First-principles data

Task: estimate the SevenNet-l3i5 (machine-learned potential) result for zirconium niobium oxide (Zr3NbO8) (space group Amm2) (remark: without LO-TO splitting).
Answer: highest-frequency Γ mode without LO–TO splitting 634 cm⁻¹